Computed values

When the etch step (*Si)SiCl3 + HCl(g) → *SiH + SiCl4(g) (HCl breaking the last Si-Si back bond; once the site has reacted with 2 HCl) on Si(111) with every top Si atom bearing a single H (1.15 nm² cell) is calculated with r2SCAN+rVV10 (remark: not checked against measurements; other bonds change too; the product probably lies well above its usual form), the ΔEr from isolated reactants to desorbed products is -0.52 eV. We ran PBEsol ΔSCF on r2SCAN+rVV10 geometries on a C atom (in C3H9Si; bonded to 3 H and Si; one of 3 alike) of reacted SiHMe3 (split into C3H9Si (on O) and H (on O)) on Ir(111), with a quarter layer of O in fcc hollows (2×2) (coverage 0.98 per nm²) (remark: not checked against measurements; other products may be lower) and found that its core-level C 1s binding-energy shift (relative to C bonded to 3 H and Si in gaseous SiHMe3, after adding the adsorbate-free surface's work function) is -0.73 eV. When the reaction O-H* + Hf(NEtMe)4 → O-Hf(NEtMe)3* + HNEtMe (Hf(NEtMe)4 = tetrakis(ethylmethylamido)hafnium) at a full inhibitor layer of trimethoxy(propyl)silane (bound by Si(nPr)(OMe)3 + H* → SiC5H13O2* + CH4O; 2.5 per nm²), less one molecule per cell, on amorphous HfO2 with 6.7 OH/nm² (1.19 nm² cell, gas at 10 Pa) is calculated with transition-state theory on ωB97M-V//r2SCAN+rVV10 (remark: not checked against measurements; crowded by its periodic images; one patch of a glass that a learned potential made; with estimated vibrations), the Arrhenius activation energy of the reaction from the adsorbed state at 250 °C is 1.19 eV and the log10(k/s⁻¹) from the adsorbed state at 250 °C is -1.3. We ran ωB97M-V//ωB97X-D3(BJ) on gaseous MgCl(NHMe) (name: chloro(methylamido)magnesium) (remark: not checked against measurements) and found that its IE_v is 8.38 eV, its adiabatic ionization potential is 8.08 eV, its vertical electron affinity (VEA) is 0.05 eV, its AEA is 0.56 eV and its negative-ion vertical detachment energy is 1.22 eV. We ran r2SCAN meta-GGA on an O atom (neighbours Ga at 1.86 Å (which has 3 O), Ga at 1.96 Å (4 O), In at 2.17 Å (6 O), Zn at 2.34 Å (5 O); 3.02 Å from the defect) at an O vacancy (charge +1; the missing O was bonded to 1 In, 2 Ga and 1 Zn; nearest metals Ga at 1.8 Å, Zn at 2.3 Å, Ga at 2.4 Å, In at 2.5 Å and Ga at 3.6 Å) in amorphous 1:2:1 indium-gallium-zinc oxide (remark: a learned potential made the glass; this form is never the stable one in HSE06) and found that its s-projected atomic spin population (PAW sphere) is 0.005 electrons and its np↑ − np↓ within the atomic PAW sphere is 0.055 electrons. When [Ce(HO2)2(H2O)5]+ in aqueous media (square antiprismatic, doublet, ligand bound by 2 O and 1 OH, protonated at O and coordinated O; ligand, in any protonation state: peroxide) is calculated with ωB97M-V/SMD//B3LYP-D4 with 12 explicit outer waters, the sum of IAO charges on the outer-shell water molecules is 0.13 e. We ran scalar-relativistic r2SCAN on an isolated neutral Ne–In atom pair (lowest electronic state found) and found that its energy of the highest occupied orbital at an internuclear distance of 1.1 Å is -3.33 eV, its energy of the highest occupied orbital at an internuclear distance of 1.2 Å is -3.07 eV, its energy of the highest occupied orbital at an internuclear distance of 1.3 Å is -2.95 eV, its energy of the highest occupied orbital at an internuclear distance of 1.4 Å is -2.88 eV, its energy of the highest occupied orbital at an internuclear distance of 1.5 Å is -2.85 eV and its energy of the highest occupied orbital at an internuclear distance of 1.6 Å is -2.84 eV. We ran RPBE on NH2 adsorbed on TiN(111), with a full layer of O in the places of the next N, and H on one O in three (coverage 1.08 per nm², reacted: NH3 (with H from the surface, unbound)) (remark: not checked against measurements; an idealized termination; other products may be lower) and found that its adsorption energy with surface reaction, referenced to the gas-phase molecule (exothermic negative) is -3.16 eV. We ran rev-vdW-DF2 on the reaction CH3C(CH2)CH3* → CH3C(CH)CH3* + H* on Mo/N-terminated β-Mo2N(001) and found that its transition-state C–H bond length for the bond being broken is 1.60 Å, its imaginary frequency of the transition state (magnitude, rigid slab) is 787 1/cm, its net atomic Bader charges summed over the adsorbate in the transition state is -0.83 e and its ZPE(TS) − ZPE(reactant state) is -0.16 eV. When Si (Fd-3m) doped with 0.463 at.% substitutional C (2.3×10²⁰ cm⁻³) (periodic array of neutral dopants, at the undoped r2SCAN lattice, no spin-orbit coupling) is calculated with TASK on r2SCAN geometries (remark: not checked against measurements), the ratio of doped to pristine conduction band velocity where EF would lie with one electron per dopant, corrected for the array's zone folding is 0.98, the unfolded CB spectral weight at EF assuming 1 e⁻ per dopant is 97 %, the C-projected weight of the conduction band at the EF expected for one electron per dopant is 1.0 % and the contribution of the replaced host atom to the conduction band before doping, at the Fermi level for one electron per dopant is 0.5 %. We ran r2SCAN meta-GGA on S_Al at the Σ5 (310)[001] STGB in L1₂ Al3Sc (substituting for Al 0.7 Å from the boundary plane, one solute atom per 1.06 nm²) (remark: not checked against measurements) and found that its solute segregation energy, referenced to a substitutional site in bulk Al3Sc (negative values favour segregation) is -1.39 eV. We ran DD-PBE0 on a-InGaZnO4 with interstitial O (at a site where it rests at charge 0 as a peroxide ion, with O bonded to Ga at 1.95 Å, Ga at 2.16 Å, and O bonded to Zn at 1.99 Å, Ga at 2.03 Å) (remark: a learned potential made the glass; not checked against measurements, and a related check on crystals missed; a single hole may be bound too weakly; one site in one model; includes a lasting rearrangement of the glass) and found that its effective correlation energy U is -1.47 eV.